aqueous cleavage of the Si-Si bond of SiH-Si at a corner of a ten-atom cage cut from silicon and capped with H, as on a (111) face (a cluster model of silicon) by HF with H3O⁺, 3 further explicit waters, etchant at 1 mol/L, its parts already together, direct path with no adduct / ωB97M-V/C-PCM//B3LYP-D4 (remark: this method missed its lab check; the change with temperature is unreliable) / log10 k (Eyring, per bond, k in s⁻¹, 80 °C, 1 M preassociated etchant) -14.6
aqueous cleavage of the Si-O bond of Si(OH)3-OB(OH)3⁻ (a cluster model of borosilicate glass) by F⁻ with NH4⁺, 3 further explicit waters, etchant at 1 mol/L, its parts already together, associative path / ωB97M-V/C-PCM//B3LYP-D4 (remark: this method missed its lab check; the change with temperature is unreliable) / log10 k (Eyring, per bond, k in s⁻¹, 80 °C, 1 M preassociated etchant) 5.3
HF-assisted peracetic acid oxidation of the Si–H bond in Si(SiH₃)₂F-H in water (Si cluster model), 3 further explicit waters, etchant at 1 mol/L, its parts already together, multistep oxidation / PBE0-D3(BJ)/SMD//B3LYP-D4 (remark: this method missed its lab check; the change with temperature is unreliable) / log10 k (Eyring, per bond, k in s⁻¹, 80 °C, 1 M preassociated etchant) -0.5
the aqueous cleavage of the Si-O bond of Si(OSiH3)(OH)2-OSiH3 (a cluster model of SiO2) by OH⁻, 6 further explicit waters, etchant at 1 mol/L, associative path / LC-ωPBE-D3(BJ)/SMD//B3LYP-D4 (remark: this method missed its lab check; the change with temperature is unreliable) / common logarithm of the transition-state theory (TST) rate per bond per second in 1 molar etchant at 80 °C 2.5
the aqueous cleavage of the Si-N bond of Si(CH3)2(NH2)-NHSiH3 (a cluster model of SiCN) by H3PO4 with H3O⁺, 3 further explicit waters, etchant at 1 mol/L, its parts already together, associative path / ωB97M-V/C-PCM//B3LYP-D4 (remark: this method missed its lab check; the change with temperature is unreliable; the vibrations don't confirm a saddle; ωB97M-V's Si-N barriers are far below those from measured etch rates) / log10 k (Eyring, per bond, k in s⁻¹, 80 °C, 1 M preassociated etchant) 9.2 / log10 k (Eyring, per bond, k in s⁻¹, 160 °C, 1 M preassociated etchant) 9.8
the aqueous cleavage of the Ti-O bond of Ti(OH)3-OTi(OH)3 (a cluster model of TiO2) by two HF, 3 further explicit waters, etchant at 1 mol/L, its parts already together, a path on which the metal first binds the new group / ωB97M-V/C-PCM//B3LYP-D4 (remark: this method missed its lab check; the change with temperature is unreliable; the metal has fewer neighbors than in many solids, so may react far more easily than its film; the metal may hold too few waters; ωB97M-V's barriers on metals are below measured ones; forms with a further bridge, which can be much lower, were left out) / log10 k (Eyring, per bond, k in s⁻¹, 80 °C, 1 M preassociated etchant) 3.9
aqueous oxidation of the Si-Si bond of SiH(NH2)2-SiH3 (a cluster model of silicon-rich nitride) by HO2⁻, 3 further explicit waters, etchant at 1 mol/L, multistep oxidation / r2SCAN-D4/SMD//B3LYP-D4 (remark: this method missed its lab check; the change with temperature is unreliable; probably overstates the barrier, as another protonated group would leave first) / common logarithm of the transition-state theory (TST) rate per bond per second in 1 molar etchant at 80 °C 7.9
aqueous cleavage of the Si-Sb bond of Si(OH)3-SbH2 (a cluster model of antimony-doped silicon) by water, 3 further explicit waters, in pure water, associative path / ωB97M-V/C-PCM//B3LYP-D4 (remark: this method missed its lab check; the change with temperature is unreliable) / log10 of the pseudo-first-order Eyring rate constant per bond in s⁻¹ at 80 °C in pure water 2.9 / log10 of the pseudo-first-order Eyring rate constant per bond in s⁻¹ at 160 °C in pure water 3.2
F⁻-induced Zr–O bond scission in the ZrO₂ model cluster Zr(OH)₃-OZr(OH)₃ in water, 2 further explicit waters, etchant at 1 mol/L, a path on which the metal first binds the new group / LC-ωPBE-D3(BJ)/SMD//B3LYP-D4 (remark: this method missed its lab check; the change with temperature is unreliable; the metal has fewer neighbors than in many solids, so may react far more easily than its film; the metal may hold too few waters; ωB97M-V's barriers on metals are below measured ones; forms with a further bridge, which can be much lower, were left out) / common logarithm of the transition-state theory (TST) rate per bond per second in 1 molar etchant at 80 °C 4.8
H₂O₂-mediated Ga–O bond scission in the Ga₂O₃ model cluster GaCl₂(H₂O)-OGa(OH)₂(H₂O) in water without cleavage of the etchant's O–O bond, 3 further explicit waters, etchant at 1 mol/L, a path on which the metal first binds the new group / r2SCAN-D4/SMD//B3LYP-D4 (remark: this method missed its lab check; the change with temperature is unreliable; the metal has fewer neighbors than in many solids, so may react far more easily than its film; the metal may hold too few waters; ωB97M-V's barriers on metals are below measured ones; forms with a further bridge, which can be much lower, were left out) / common logarithm of the transition-state theory (TST) rate per bond per second in 1 molar etchant at 80 °C 7.8
oxidation of the Si-Si bond in the silicon cluster model SiH(OH)₂-SiH₃ by aqueous H₂O₂/HCl, 3 further explicit waters, etchant at 1 mol/L, its parts already together, multistep oxidation / DLPNO-CCSD(T)/CBS//B3LYP-D4 plus ωB97M-V/SMD solvation (remark: this method missed its lab check; the change with temperature is unreliable) / log10 k (Eyring, per bond, k in s⁻¹, 80 °C, 1 M preassociated etchant) -0.7
Si–O bond cleavage in Si(OH)₃-OSi(OSiH₃)₃ (a cluster model of SiO₂) by OH⁻ in aqueous solution, 3 further explicit waters, etchant at 1 mol/L, associative path / ωB97M-V/C-PCM//B3LYP-D4 (remark: this method missed its lab check; the change with temperature is unreliable) / common logarithm of the transition-state theory (TST) rate per bond per second in 1 molar etchant at 80 °C 6.7
Si-O bond hydrolysis of SiH₃-OH with H₃PO₄ assistance in aqueous medium, 3 further explicit waters, etchant at 1 mol/L, associative path / ωB97M-V/C-PCM//B3LYP-D4 (remark: this method missed its lab check; the change with temperature is unreliable) / common logarithm of the transition-state theory (TST) rate per bond per second in 1 molar etchant at 80 °C 2.8 / common logarithm of the transition-state theory (TST) rate per bond per second in 1 molar etchant at 160 °C 3.2
W–O bond cleavage in WO₂(OH)-OWO₂OH (a cluster model of WO₃) by H₂PO₄⁻ in aqueous solution, 3 further explicit waters, etchant at 1 mol/L, a path on which the metal first binds the new group / PBE0-D3(BJ)/SMD//B3LYP-D4 (remark: this method missed its lab check; the change with temperature is unreliable; the metal has fewer neighbors than in many solids, so may react far more easily than its film; the metal may hold too few waters; ωB97M-V's barriers on metals are below measured ones; forms with a further bridge, which can be much lower, were left out) / common logarithm of the transition-state theory (TST) rate per bond per second in 1 molar etchant at 80 °C 5.1 / common logarithm of the transition-state theory (TST) rate per bond per second in 1 molar etchant at 160 °C 6.7
aqueous Si–N bond cleavage in Si(NH₂)₃-NH₂ (Si3N4 cluster model) by H2O with the assistance of HF, 3 further explicit waters, etchant at 1 mol/L, associative path / PBE0-D3(BJ)/SMD//B3LYP-D4 (remark: this method missed its lab check; the change with temperature is unreliable; another of the molecules may react from a side branch more easily; ωB97M-V's Si-N barriers are far below those from measured etch rates) / common logarithm of the transition-state theory (TST) rate per bond per second in 1 molar etchant at 80 °C 6.7
Ge–O bond cleavage in Ge(OH)₃-OGe(OH)₃ (a cluster model of GeO₂) by HF₂⁻ in aqueous solution, 1 further explicit water, etchant at 1 mol/L, associative path / PBE0-D3(BJ)/SMD//B3LYP-D4 (remark: this method missed its lab check; the change with temperature is unreliable; with so few waters the barrier may be far off) / common logarithm of the transition-state theory (TST) rate per bond per second in 1 molar etchant at 80 °C 8.3
aqueous cleavage of the Si-Si bond of SiF3-SiH2PH2 (a cluster model of phosphorus-doped silicon) by water, 3 further explicit waters, in pure water, associative path / ωB97M-V/C-PCM//B3LYP-D4 (remark: this method missed its lab check; the change with temperature is unreliable) / log10 of the pseudo-first-order Eyring rate constant per bond in s⁻¹ at 80 °C in pure water -3.5 / log10 of the pseudo-first-order Eyring rate constant per bond in s⁻¹ at 160 °C in pure water -2.0
the aqueous cleavage of the Si-N bond of Si(NH2)2F-N(SiH3)2 (a cluster model of silicon nitride) by H2PO4⁻, 3 further explicit waters, etchant at 1 mol/L, associative path / PBE0-D3(BJ)/SMD//B3LYP-D4 (remark: this method missed its lab check; the change with temperature is unreliable; probably overstates the barrier, as another protonated group would leave first; ωB97M-V's Si-N barriers are far below those from measured etch rates) / common logarithm of the transition-state theory (TST) rate per bond per second in 1 molar etchant at 80 °C 5.4 / common logarithm of the transition-state theory (TST) rate per bond per second in 1 molar etchant at 160 °C 5.7
reaction of H₃PO₄ with Sn(OH)₂F–OSn(OH)₃ (model compound for SnO₂) that cleaves the Sn–O linkage in aqueous solution, 3 further explicit waters, etchant at 1 mol/L, a path on which the metal first binds the new group / PBE0-D3(BJ)/SMD//B3LYP-D4 (remark: this method missed its lab check; the change with temperature is unreliable; rough, as its top isn't a saddle; the metal has fewer neighbors than in many solids, so may react far more easily than its film; the metal may hold too few waters; ωB97M-V's barriers on metals are below measured ones; forms with a further bridge, which can be much lower, were left out) / common logarithm of the transition-state theory (TST) rate per bond per second in 1 molar etchant at 80 °C 4.9 / common logarithm of the transition-state theory (TST) rate per bond per second in 1 molar etchant at 160 °C 6.4
OH⁻-induced rupture of the Ge-O linkage in the GeH(SiH₃)₂-OH cluster (a model of SiGe) in aqueous solution, 3 further explicit waters, etchant at 1 mol/L, associative path / LC-ωPBE-D3(BJ)/SMD//B3LYP-D4 (remark: this method missed its lab check; the change with temperature is unreliable) / common logarithm of the transition-state theory (TST) rate per bond per second in 1 molar etchant at 80 °C 5.1
aqueous H₂O₂ oxidation, with HCl participating, of the Si–Ge bond in a cluster mimicking SiGe (SiH(GeH₃)(OH)-GeH₃), 3 further explicit waters, etchant at 1 mol/L, its parts already together, multistep oxidation / LC-ωPBE-D3(BJ)/SMD//B3LYP-D4 (remark: this method missed its lab check; the change with temperature is unreliable; ωB97M-V's barriers for Ge and SiGe are far above those from measured etch rates) / log10 k (Eyring, per bond, k in s⁻¹, 80 °C, 1 M preassociated etchant) -5.2
hydrolytic cleavage of the silicon–oxygen bond of the SiO₂ model compound Si(OH)₂F-OSi(OH)₃ by H₃O⁺ in aqueous acid, 2 further explicit waters, etchant at 1 mol/L, associative path / LC-ωPBE-D3(BJ)/SMD//B3LYP-D4 (remark: this method missed its lab check; the change with temperature is unreliable; probably too high, as the hydronium must stay beside the bond) / common logarithm of the transition-state theory (TST) rate per bond per second in 1 molar etchant at 80 °C -1.1 / common logarithm of the transition-state theory (TST) rate per bond per second in 1 molar etchant at 160 °C -0.5
aqueous-phase oxidation of the Ge-Ge bond of GeH(GeH₃)(SiH₃)-GeH₃ (SiGe cluster model) by PAA, 3 further explicit waters, etchant at 1 mol/L, one-step oxidation / LC-ωPBE-D3(BJ)/SMD//B3LYP-D4 (remark: this method missed its lab check; B3LYP-D4 and ωB97M-V disagree, so the saddle may be misplaced; ωB97M-V's barriers for Ge and SiGe are far above those from measured etch rates) / common logarithm of the transition-state theory (TST) rate per bond per second in 1 molar etchant at 25 °C -18.1
solution-phase (water) cleavage of Si-H in cluster SiH(CH₃)₂-H representing H-rich SiC or SiCO, by OH⁻, 3 further explicit waters, etchant at 1 mol/L, associative path / DLPNO-CCSD(T)/CBS//B3LYP-D4 plus ωB97M-V/SMD solvation (remark: this method missed its lab check; the change with temperature is unreliable) / common logarithm of the transition-state theory (TST) rate per bond per second in 1 molar etchant at 80 °C -0.9